- a-Ge$_{0.44}$Se$_{0.34}$Te$_{0.22}$: r2SCAN+rVV10 (remark: a learned potential made the glass) density ρ 4.976 g/cm^3, elastic modulus 26.1 GPa, ⟨CN⟩ 2.86, average bond length 2.539 Å, E$_{form}$ -0.0727 eV per atom
- amorphous Si84Al10B6 oxide: r2SCAN with HSE06's shift (remark: a learned potential made the glass) calculated band gap energy by the Tauc method 7.58 eV, optical constant n at 633 nm 1.471
- amorphous Hf35Al31Si26Zr8 oxide: r2SCAN (remark: a learned potential made the glass) static dielectric constant 10.4
- amorphous Ti52Ta48 oxide: r2SCAN with HSE06's shift (remark: a learned potential made the glass) calculated band gap energy by the Tauc method 4.20 eV, optical constant n at 633 nm 2.253